Simulation summary

With r2SCAN with spin-orbit coupling, we obtain for CdBe3Te4 [P-4m2] a proportion of Rashba-type spin texture at the CB edge calculated with r²SCAN of 0.00 %, a single-axis share of the spin texture at the conduction band minimum in r²SCAN of 50 %, an overall uniaxial spin fraction at the conduction band minimum in r²SCAN of 50 % and a valence-band-edge valley splitting calculated with r²SCAN of 0.000 meV.